| crystal | system | theory | remark | activation barrier (from the start of the path) [eV] | overall barrier (largest rise from any state to a later one, desorption included) [eV] |
|---|---|---|---|---|---|
| silanol-terminated SiO2(101) in the α-cristobalite structure, α_OH = 4.9 OH/nm² (single silanols only) | reaction O-Zr(NMe2)3* + OH → O-Zr(NMe2)2(NMeCH2)* + H2O (hydrogen abstraction by a radical; following O-H* + Zr(NMe2)4 → O-Zr(NMe2)3* + HNMe2; the grafted Zr is bonded to one O and one OH of the surface), periodic surface cell, 1.63 nm² | r²SCAN+rVV10 | not checked against measurements; no saddle was found; the starting surface has a lower form | 0.00 | 0.22 |